Simulation summary

alpha-Al2O3 (R-3c), C on O's site, net spin 0 μB at charge +4 and 1 μB at charge +3 by HISS (remark: it has rearranged away from the named sites; the same atoms are lower as another defect; an unsure charge correction; this method missed its lab check) => (4+/3+) defect level above the top of the valence band 2.05 eV, (4+/3+) defect level below the bottom of the conduction band 7.39 eV
InGaZnO$_{4}$ (indium gallium zinc oxide) (P2/m, no. 10), substitutional Mg on the Zn site adjacent to substitutional N on the O site, cations ordered, O site, first shell of 2 Ga + 2 Zn with mean distance 2.03 Å, m$_{tot}$ = 1 μB at q = +2 and 0 μB at q = +1, metastable (not lowest-energy) state at q = +2 by DFT-r2SCAN (remark: one charge is never the lowest (negative U); the pair isn't bound at some charges; this method missed its lab check) => (2+/+) defect level above the top of the valence band 0.03 eV, (2+/+) defect level below the bottom of the conduction band 1.76 eV
OH on Sb's site in free-standing monolayer antimonene (buckled honeycomb) by dielectric-dependent range-separated hybrid r²SCAN (remark: such values missed their lab check) => (+/0) defect level above the top of the valence band 0.26 eV, (+/0) defect level below the bottom of the conduction band 2.27 eV, (+1/0) charge transition level relative to the vacuum level -5.37 eV, (0/-) defect level above the top of the valence band 1.76 eV, (0/-) defect level below the bottom of the conduction band 0.76 eV, (0/-1) charge transition level relative to the vacuum level -3.86 eV
cubic Sc2O3 (Ia-3), Pd on Sc's site, on the 8a site with 6 O neighbours at a mean 2.12 Å by DFT-HSE06 (remark: less sure for a partly filled d or f shell; the host's gap may be too narrow) => (+/0) defect level above the top of the valence band 2.38 eV, (+/0) defect level below the bottom of the conduction band 3.33 eV, (0/-) defect level above the top of the valence band 2.69 eV, (0/-) defect level below the bottom of the conduction band 3.02 eV, (-/2-) defect level above the top of the valence band 4.06 eV, (-/2-) defect level below the bottom of the conduction band 1.65 eV
sinoite (disilicon dinitride oxide), substitutional Cr on the Si site, M$_{tot}$ = 2 μ_B at q = 0, M$_{tot}$ = 3 μ_B at q = -1 by DFT-HSE06 => (0/-) defect level above the top of the valence band 3.30 eV, (0/-) defect level below the bottom of the conduction band 3.30 eV
beta-gallia (C2/m, no. 12), substitutional Pd on the Ga site, Ga site in a shell of 6 O, mean radius 2.00 Å, charge states +1 and 0 with net moments of 0 μB and 1 μB respectively by HISS (remark: this method missed its lab check) => (+/0) defect level above the top of the valence band 2.78 eV, (+/0) defect level below the bottom of the conduction band 2.61 eV
wurtzite gallium(III) nitride (P6$_{3}$mc, no. 186), substitutional Li on the Ga site adjacent to substitutional Zn on the Ga site, M$_{tot}$ = 1 μ_B at q = 0, M$_{tot}$ = 2 μ_B at q = -1, metastable state at q = -1 by DFT-r2SCAN (remark: the spin is unsure; this method missed its lab check) => (0/-) defect level above the top of the valence band 2.20 eV, (0/-) defect level below the bottom of the conduction band 0.16 eV
zircon-type hafnium orthosilicate, substitutional N on the O site, M$_{tot}$ = 1 μ_B at q = +2, M$_{tot}$ = 0 μ_B at q = +1, metastable state at q = +1 by DD-r²SCAN (remark: one charge is never the lowest (negative U); the same atoms are lower as another defect) => (2+/+) defect level above the top of the valence band 2.26 eV, (2+/+) defect level below the bottom of the conduction band 6.33 eV